Simulation summary

According to DFT-r2SCAN, WRe₂O₉ [P3̄m1, #164] has a DOS within ~0.4 eV of EF of 0.186 states/eV per atom. At the DFT-PBE level, Ga incorporated on the Si sublattice in VSiC₂ [P3m1, #156] (1 out of 9) shows a DOS within ~0.4 eV of EF of 0.508 states/eV per atom, a DOS spin polarization near EF of 22.48 % and a largest on-site spin moment of 0.604 μ_B.